First-principles data

Task: estimate the vdW-DF-C09 result for AgSbF4 (P4/mmm).
Answer: mean electron effective mass 0.47 m_e